{"compound": "rhombohedral AtBa2N", "space_group": "R-3m, no. 166", "method": "hybrid DFT (HSE06)", "calculated band-gap energy [eV]": 2.0}
{"compound": "rhombohedral BrFILa", "space_group": "R3m, no. 160", "method": "hybrid DFT (HSE06)", "calculated band-gap energy [eV]": 4.0}
{"compound": "NaZn4P3", "space_group": "R-3m", "method": "DFT (r2SCAN)", "calculated band-gap energy [eV]": 0.7}
{"compound": "monoclinic AgAuSe4", "space_group": "P21/m, no. 11", "method": "hybrid DFT (HSE06)", "calculated band-gap energy [eV]": 0.4}
{"compound": "Ca2CeZrAs4", "space_group": "P2/m", "method": "hybrid DFT (HSE06)", "calculated band-gap energy [eV]": 0.3}
{"compound": "orthorhombic I3Pu", "space_group": "Cmcm, no. 63", "method": "hybrid DFT (HSE06)", "calculated band-gap energy [eV]": 2.0}
{"compound": "monoclinic CoMg5O6", "space_group": "C2/m, no. 12", "method": "hybrid DFT (HSE06)", "calculated band-gap energy [eV]": 4.5}
{"compound": "tetragonal Cu3La2Sn6", "space_group": "I4mm, no. 107", "method": "DFT (r2SCAN)", "calculated band-gap energy [eV]": 0.0}
{"compound": "tetragonal Co2LaTi2", "space_group": "I4/mmm, no. 139", "method": "DFT (r2SCAN)", "calculated band-gap energy [eV]": 0.0}
{"compound": "CdRh2S4", "space_group": "Fd-3m", "method": "hybrid DFT (HSE06)", "calculated band-gap energy [eV]": 1.9}
{"compound": "rhombohedral Gd2GePo", "space_group": "R-3m, no. 166", "method": "r²SCAN+rVV10", "calculated band-gap energy [eV]": 0.0}
{"compound": "tetragonal C4FeHgN4S4", "space_group": "I-4, no. 82", "method": "hybrid DFT (HSE06)", "calculated band-gap energy [eV]": 2.4}